Within r2SCAN, BeLi₂S₂ (Ibam) is found to have a bulk elastic modulus of 47 GPa.